At the r2SCAN+rVV10 level, La₉C₅₆ (C2/m) shows an equilibrium crystal shape (ECS) elongation of 1.06, a flatness of the equilibrium crystal habit of 2.68, a fraction of the Wulff shape covered by the predominant {hkl} family of 34 %, a weighted surface energy of the Wulff shape of 1.52 J/m², an E_f of a 5 nm nanoparticle of 0.012 eV atom⁻¹ and an equilibrium crystal shape (ECS) sphericity Ψ of 0.79.
At the r2SCAN+rVV10 level, W₂CuNd₆O₁₃Cl₅ (P-1) (remark: 4f moments left out) shows a net magnetization of 0.00 μB per atom.
According to r2SCAN+rVV10, SnPbCa₂Se₄ (Imm2) has a volume of 27.0 Å^3/atom.
According to r2SCAN+U+rVV10, Ca5Ni2O9 (P321) has a heat of formation of -2.39 eV atom⁻¹.
According to learned potential, on a structure that it relaxed and DFT didn't, the (110) surface of half-Heusler NiMnSb has an oxygen adsorption energy predicted by a machine-learning interatomic potential on a structure optimised by the potential rather than by DFT of -0.15 eV.
At the HSE06+D3 level, SnCaTe₂ (P4/nmm) shows a heat of formation of -1.10 eV atom⁻¹.
According to RPA, on RPBE's structures, the (100) surface of GaNbGe (Fdd2) (sites: 2) has a CO adsorption energy (RPA) of -1.13 eV.
At the the study of doping limits (r2SCAN, against HSE06's band edges) level, ZnBi₂O₅ (Pbca) shows an n-type doping limit below the conduction band minimum of -0.57 eV and a p-type doping limit relative to the valence band maximum of 0.59 eV.
At the r2SCAN+rVV10 level, W₂HgS₄ (R3) shows a theoretical density of 8.35 g/cc and a cohesive energy Ec of 5.02 eV atom⁻¹.
At the r2SCAN meta-GGA level, VTi₂BC₂ (Cmcm) shows a volume of 9.9 Å^3/atom.
At the r2SCAN meta-GGA level, NaAlGe (P4/nmm) shows a theoretical density of 3.22 g/cc, a decomposition energy ΔEd (compound minus competing phases) of -120 meV atom⁻¹, a cohesive energy Ec of 3.11 eV atom⁻¹ and an electronic DOS g(EF) of 0.10 per eV per atom.
At the r2SCAN meta-GGA level, the (100) surface of RbAgMgSnO4 (P21/c) shows an E_surf of 0.49 J/m².